{"formula": "HfSeS", "sg": "P2/m, No. 10", "xc": "MS0", "remark": "doubtful: it includes the strain energy of another functional's geometry", "ΔE_mix vs. P-3m1 HfS2 and P-3m1 HfSe2 [meV/atom]": 3.132}